Computed values

[r²SCAN+rVV10] Ir-doped Cu(111) with 0.25 ML Ir substituted in the surface layer (remark: the added element's arrangement is assumed): ε_d − E_F of surface-layer Cu = -2.46 eV, ε_d − E_F of surface-layer Ir = -1.74 eV